Ti3Ir2NiAl3 (P-62m), neutral antisite Al on the Ti sublattice, 27-atom supercell, referenced to the pure elements
functional: DFT-r2SCAN
formation energy: 0.58 eV

CuSnSbSe3 (P2_1/m), neutral missing Sb atom, 24-atom supercell, referenced to the pure elements
functional: DFT-r2SCAN
formation energy: 0.52 eV